DFT results

When Zn₄GaAlAs₂Se₄ in P2, #3 (carriers: holes) is calculated with HSE06 without spin-orbit coupling, at 300 K, the valence-band DOS mass md* (HSE06 without SOC) is 1.01 m₀.